First-principles data

formula, symmetry, system, theory, D(E) averaged from about 0.4 eV below to about 0.4 eV above EF [states/eV per atom]
Ti₃W₃Al₂C₄, P3m1, "substitutional Mo impurity at the Ti site (site 3 of 3), 16.7% Mo doping", HSE12+SOC, 0.353
delta-Al₃Ni₂, -, "substitutional Pb impurity at the Ni site, 1/12 substitution", DFT (LDA), 0.229
MgLaSn, P63/mmc, "Al substituting for Sn, 1 in 12", DFT-PBEsol, 0.459
NbCoAl₅, P4/mmm, "neutral Al vacancy (12-fold site), 28-site supercell", OFR2, 0.411
theta-Al₂Cu, I4/mcm, "substitutional Ta impurity at the Cu site, 6.25% Ta doping", DFT-HSE06, 0.298
Ba₃Au₄, R3̄, "substitutional Cu impurity at the Au site (site 1 of 3), 1/16 substitution", r2SCAN+SOC, 0.556
AuSb, P2₁/m, -, TM, 0.414
ScTiCu4Al2, Fddd, -, DFT-r2SCAN, 0.310